Computed values

| compound | case | method | remark | impurity segregation energy with respect to the substitutional position in bulk Ru (negative = attractive) [eV] |
|---|---|---|---|---|
| Cu solute at the (21-31) twin boundary in hexagonal close-packed Ru | substituting for Ru 3.5 Å from the boundary plane, one solute atom per 0.93 nm² | r2SCAN | this method missed its lab check | -0.37 |